DFT results

formula  symmetry  case  method  remark  top optical phonon [cm⁻¹]  expt.
ZnNbF6  P312, #149  -  GGA-PBEsol  without LO-TO splitting  596  -
TiIrCu  Cmcm, #63  under 5 GPa pressure  r²SCAN  without LO-TO splitting  304  -
Ni2GeO4  Fd-3m, #227  -1% isotropic strain within the (001) plane  GGA-PBEsol  without LO-TO splitting  684  -
CoPt2Ni2  I4mm  -  SevenNet-l3i5 (machine-learned potential)  without LO-TO splitting  253  -
ordered In0.25Ga0.25Al0.5P  P-42m, #111  uniaxially strained by +0.8% along [001]  GGA-PBEsol  without LO-TO splitting  423  -
BrCl  Cmcm, #63  +1% (100) biaxial strain, out-of-plane dimension fixed  HSE06+D3  without LO-TO splitting  298  -
Mg2ScPd2  C2/m, #12  -  HSE  without LO-TO splitting  275  -
rutile RuO2  -  +3% (110) biaxial strain, out-of-plane dimension fixed  GGA-PBEsol  without LO-TO splitting  660  unstrained RuO2 (rutile, P42/mnm): highest zone-centre phonon 716 cm⁻¹ (single crystal, B2g, highest of Raman-active modes only, Raman scattering)
Bi2OSe2  C2/m, #12  -  HSE06+D3(BJ)  without LO-TO splitting  557  -
K2LiIrH6  P-3m1, #164  -  HSE  without LO-TO splitting  2021  -
NbZrAg  I4mm, #107  -  PET-OMat-S (machine-learned potential)  without LO-TO splitting  189  -
Pt2Te  P63/mmc, #194  -  GGA-PBEsol  without LO-TO splitting  170  -